compound & space group & theory & mean atomic volume [Å^3/atom] \\
\hline
sodium hexafluorotantalate & P4_2/mcm & SG4 & 14.5 \\